When a (100) film of NbPt3 (about 9 Å thick, with Au for the outermost Pt) is calculated with HSE03, the computed band gap is 0.00 eV.

We ran HISS on a (11-20) slab of rhombohedral AlSnS2 [R-3m] (t_film = 5.2 Å) and found that its computed band gap is 0.00 eV.